corundum (aluminum oxide), substitutional Zr impurity at the Al site next to a substitutional La impurity at the Al site, charge 0, spin 1/2, about C3 symmetry, nucleus: La with 9 O at 2.15 to 2.95 Å, part of the defect, 3.04 Å from the atom with the most spin by r²SCAN on HSE06 geometries → Voronoi spin population of the atom 0.117 electrons
baddeleyite-type hafnia, substitutional S impurity at the O site next to a substitutional C impurity at the O site, charge +1, spin 1/2, on the O site with 3 Hf at a mean 2.08 Å and the O site with 3 Hf at a mean 2.08 Å, about C1 symmetry, nucleus: Hf with 6 O at 2.03 to 2.27 Å, 1 C at 2.25 Å and 1 S at 3.22 Å, 2.25 Å from the atom with the most spin by PBEsol on HSE06 geometries → Voronoi spin population of the atom 0.015 electrons
hexagonal lanthana (No. 164), O vacancy next to a substitutional N impurity at the O site, charge 0, spin 1/2, on the O site with 6 La at a mean 2.73 Å and the O site with 4 La at a mean 2.39 Å, about Cs symmetry, nucleus: La with 6 O at 2.36 to 2.85 Å and 1 N at 2.41 Å, 5.49 Å from the atom with the most spin by DD-PBE0 on HSE06 geometries → Voronoi spin population of the atom 0.001 electrons
c-silicon, Ge at a substitutional site next to Au at a substitutional site, charge +1, spin 1, about Cs symmetry, nucleus: Si with 3 Si at 2.34 to 2.37 Å and 1 Au at 2.43 Å, 2.43 Å from the atom with the most spin, mean of 2 alike by PBEsol on HSE06 geometries (remark: the ground state is unsure) → Voronoi spin population of the atom 0.191 electrons
m-zirconium dioxide, substitutional Ru impurity at the Zr site, charge +2, spin 1, about C1 symmetry, nucleus: Zr with 7 O at 2.04 to 2.27 Å, 3.45 Å from the atom with the most spin by DD-PBE0 on HSE06 geometries (remark: the ground state is unsure) → Voronoi spin population of the atom 0.002 electrons
HZO (No. 7), substitutional Sc impurity at the Hf site next to a substitutional Sc impurity at the Hf site, polar orthorhombic phase, Hf and Zr in alternate (001) planes, charge -1, spin 1/2, about C1 symmetry, nucleus: Sc with 7 O at 2.06 to 2.30 Å, part of the defect, 2.25 Å from the atom with the most spin by PBEsol on HSE06 geometries (remark: this charge is never the stable one) → Voronoi spin population of the atom -0.009 electrons
rutile titania, substitutional Co impurity at the Ti site, charge -1, spin 2, about D2h symmetry, nucleus: Ti with 6 O at 1.94 to 1.99 Å, 3.55 Å from the atom with the most spin, mean of 4 alike by DD-PBE0 on HSE06 geometries (remark: the ground state is unsure) → Voronoi spin population of the atom 0.011 electrons
cubic indium(III) phosphide (No. 216), substitutional Cd impurity at the In site next to a substitutional Cd impurity at the In site, charge -1, spin 1/2, about C2v symmetry, nucleus: P with 4 In at 2.56 to 2.57 Å, 8.34 Å from the atom with the most spin, mean of 2 alike by r²SCAN on HSE06 geometries (remark: probably depends on the cell's size) → Voronoi spin population of the atom 0.027 electrons
tetragonal rutile stannic oxide, H in an interstitial position next to a substitutional In impurity at the Sn site, charge +1, spin 1/2, about C1 symmetry, nucleus: Sn with 6 O at 2.01 to 2.18 Å, 2.18 Å from the atom with the most spin by PBEsol on HSE06 geometries → Voronoi spin population of the atom -0.005 electrons
zinc-blende gallium(III) arsenide, Pt in an interstitial position, charge +1, spin 1/2, about C1 symmetry, nucleus: Ga with 4 As at 2.41 to 2.75 Å and 1 Pt at 2.49 Å, 2.75 Å from the atom with the most spin by HSE06 → Voronoi spin population of the atom 0.004 electrons, PAW-sphere s spin population of the atom -0.003 electrons, p-projected spin magnetization within the atom's PAW sphere -0.010 electrons, atomic d spin population ρd (PAW sphere) 0.010 electrons
Si2N2O (Cmc21), Ni on Si's site, charge -2, spin 1, about C1 symmetry, nucleus: Ni with 1 O at 1.88 Å and 3 N at 1.93 to 1.96 Å, part of the defect and with the most spin by HSE06 → Voronoi spin population of the atom 1.736 electrons, PAW-sphere s spin population of the atom 0.007 electrons, p-projected spin magnetization within the atom's PAW sphere 0.024 electrons, atomic d spin population ρd (PAW sphere) 1.640 electrons
low quartz (silicon dioxide), interstitial O next to a substitutional S impurity at the O site, charge -1, spin 1/2, about C1 symmetry, nucleus: Si with 4 O at 1.59 to 1.64 Å, 2.89 Å from the atom with the most spin by r²SCAN on HSE06 geometries (remark: this charge is never the stable one) → Voronoi spin population of the atom -0.004 electrons
zinc-blende SiGe (No. 216), substitutional Ag impurity at the Si site, an ordered alloy, charge -2, spin 1/2, about C1 symmetry, nucleus: Ag with 4 Ge at 2.44 to 2.49 Å, part of the defect, 2.49 Å from the atom with the most spin by r²SCAN on HSE06 geometries → Voronoi spin population of the atom 0.147 electrons
3C-silicon carbide (No. 216), Si vacancy next to a substitutional B impurity at the Si site, 3C polytype, charge -1, spin 1, about Cs symmetry, nucleus: C with 3 Si at 1.84 Å, with the most spin by r²SCAN on HSE06 geometries (remark: the ground state is unsure; may be spin-contaminated) → Voronoi spin population of the atom 0.681 electrons
zircon (ZrSiO4), substitutional La impurity at the Zr site next to a substitutional La impurity at the Zr site, charge +2, spin 2, about C2 symmetry, nucleus: Si with 4 O at 1.60 to 1.65 Å, 1.65 Å from the atom with the most spin, mean of 2 alike by PBEsol on HSE06 geometries (remark: the defect's images may have set the spin's place) → Voronoi spin population of the atom -0.006 electrons
3C-gallium(III) phosphide, substitutional O impurity at the P site next to a substitutional Cd impurity at the Ga site, charge -1, spin 1/2, about C3v symmetry, nucleus: P with 4 Ga at 2.36 to 2.38 Å, 6.08 Å from the atom with the most spin, mean of 6 alike by PBEsol on HSE06 geometries (remark: this charge is never the stable one; probably depends on the cell's size) → Voronoi spin population of the atom 0.010 electrons